Calculated properties

formula; space group; functional; mean atomic volume [A^3/atom]
ZrSi2N4; R3m; PET-OMAD-S+D3(BJ) (machine-learned potential); 10